{"formula": "tetragonal ScPt2Zn", "sg": "P4/mmm", "xc": "DFT-PBEsol", "bulk elastic modulus [GPa]": 172}
{"formula": "hexagonal Mn3GeN2", "sg": "P6_3/mmc", "xc": "MACE-MPA-0 (machine-learned potential)", "bulk elastic modulus [GPa]": 75}
{"formula": "tetragonal Y5CSe4", "sg": "I4/m", "xc": "DFT-r2SCAN", "bulk elastic modulus [GPa]": 82}
{"formula": "orthorhombic Ti5NbCo6", "sg": "Immm", "xc": "SevenNet-l3i5 (machine-learned potential)", "remark": "doubtful: it relaxed to a cell whose proportions differ from the given one's by over 8%", "bulk elastic modulus [GPa]": 171}
{"formula": "orthorhombic Pb3SnHg2Te6", "sg": "Cmmm", "xc": "MACE-MPA-0 (machine-learned potential)", "bulk elastic modulus [GPa]": 36}
{"formula": "CaAg6Ga2", "sg": "P4/mmm", "xc": "DFT-HSE06", "bulk elastic modulus [GPa]": 72}
{"formula": "cubic Ti2MoCu", "sg": "Fm-3m", "xc": "PET-OMat-S (machine-learned potential)", "bulk elastic modulus [GPa]": 144}
{"formula": "MgAg2SiTe4", "sg": "I-42m", "xc": "PET-OMAD-S (machine-learned potential)", "bulk elastic modulus [GPa]": 44}
{"formula": "tetragonal BaNiPb3", "sg": "I4mm", "xc": "PET-OMat-S (machine-learned potential)", "bulk elastic modulus [GPa]": 45}
{"formula": "tetragonal Ti6RuRh", "sg": "I4/mmm", "xc": "DFT-r2SCAN", "bulk elastic modulus [GPa]": 151}
{"formula": "hexagonal MnAl6Ge2", "sg": "P-62m", "xc": "MACE-MPA-0 (machine-learned potential)", "bulk elastic modulus [GPa]": 80}
{"formula": "orthorhombic BaRu2Ga5", "sg": "Immm", "xc": "SevenNet-l3i5 (machine-learned potential)", "remark": "doubtful: it relaxed to a cell whose proportions differ from the given one's by over 8%", "bulk elastic modulus [GPa]": 25}
{"formula": "tetragonal Co2Pt4AuPd", "sg": "P4mm", "xc": "EAM (force field)", "bulk elastic modulus [GPa]": 230}
{"formula": "tetragonal Pt5Cu3", "sg": "P4/mmm", "xc": "DFT-r2SCAN", "bulk elastic modulus [GPa]": 228}
{"formula": "2H-LiTaSe2", "sg": "P63/mmc", "xc": "DFT-PBEsol", "bulk elastic modulus [GPa]": 76}
{"formula": "orthorhombic ordered Hg0.6Zn0.4Se0.4Te0.6", "sg": "Imm2", "xc": "PET-OMat-S (machine-learned potential)", "bulk elastic modulus [GPa]": 41}
{"formula": "tetragonal LiZn2GaO4", "sg": "I-42m", "xc": "DFT-PBEsol", "bulk elastic modulus [GPa]": 117}
{"formula": "cubic TaRuFeTl", "sg": "F-43m", "xc": "MACE-MPA-0 (machine-learned potential)", "bulk elastic modulus [GPa]": 199}
{"formula": "Ba2HgP2", "sg": "Cmc21", "xc": "PET-OMAD-S (machine-learned potential)", "bulk elastic modulus [GPa]": 37}
{"formula": "tetragonal Pt5Co2Sn", "sg": "I4/mmm", "case": "on the lattice of Ni5Co2Sn", "xc": "DFT-PBEsol", "bulk elastic modulus [GPa]": 696}
{"formula": "Ni3CdAl2", "sg": "P4/mmm", "xc": "PET-OMat-S (machine-learned potential)", "bulk elastic modulus [GPa]": 134}
{"formula": "ZrNi2Sb", "sg": "P63/mmc", "xc": "PET-OMat-S (machine-learned potential)", "bulk elastic modulus [GPa]": 145}
{"formula": "GeSc2HfO6", "sg": "P-6m2", "xc": "SevenNet-l3i5 (machine-learned potential)", "bulk elastic modulus [GPa]": 138}
{"formula": "Pb4CdSeTe4", "sg": "I4/mmm", "xc": "SevenNet-l3i5 (machine-learned potential)", "bulk elastic modulus [GPa]": 32}
{"formula": "cubic CaCu", "sg": "Pm-3m", "xc": "DFT-HSE06", "bulk elastic modulus [GPa]": 35}
{"formula": "Mn3FePt2", "sg": "P4/mmm", "xc": "MACE-MPA-0 (machine-learned potential)", "bulk elastic modulus [GPa]": 170}
{"formula": "tetragonal Fe5RhNi2", "sg": "I4/mmm", "xc": "MACE-MPA-0 (machine-learned potential)", "bulk elastic modulus [GPa]": 158}
{"formula": "orthorhombic Cu2ZnSiS4", "sg": "Ama2", "xc": "MACE-MPA-0 (machine-learned potential)", "bulk elastic modulus [GPa]": 76}
{"formula": "cubic CoIn", "sg": "Pm-3m", "xc": "DFT (LDA)", "bulk elastic modulus [GPa]": 164}
{"formula": "orthorhombic Ag7Ga", "sg": "Fmmm", "xc": "DFT-r2SCAN", "bulk elastic modulus [GPa]": 102}
{"formula": "In7P4Sb3", "sg": "R3m", "xc": "MACE-MPA-0 (machine-learned potential)", "bulk elastic modulus [GPa]": 51}
{"formula": "rhombohedral ordered Hf0.25Zr0.75S1.5Se0.5", "sg": "R-3m", "case": "on the lattice of TiZr3S6Se2", "xc": "MACE-MPA-0+D3(BJ) (machine-learned potential)", "bulk elastic modulus [GPa]": 56}